single Cu adatom at an A-type step on Cu(111) with 50% Co in the edge row, at every other site by RPBE (remark: the added element's arrangement is assumed) => energy at the step's foot relative to the terrace -0.551 eV
isolated rhodium adatom at a B step on Rh(111) by DFT (PBEsol) => energy at the step's foot relative to the terrace -1.088 eV
one adsorbed Ir atom at a B-type step (triangular microfacet) of Ir(111) with an alternating Ir–Zn step edge by DFT (PBEsol) (remark: the adatom is metastable, as it's lower once it enters or rearranges the surface; the added element's arrangement is assumed) => energy at the step's foot relative to the terrace -1.046 eV
a single Ni adatom at an A step (with a square microfacet) of Ru(0001) by RPBE => energy at the step's foot relative to the terrace -0.806 eV